Calculated properties

According to r2SCAN+rVV10 shifted to the HSE06 gap, BaSm2Se4 in Pnma has a n_∞ of 2.51, a high-frequency relative permittivity of 6.31, a n at 589 nm of 2.71, a long-wavelength Δn of 0.062, a birefringence at a wavelength of 589 nm of 0.083 and an energy at which direct absorption first reaches 1 per micrometre of 2.74 eV.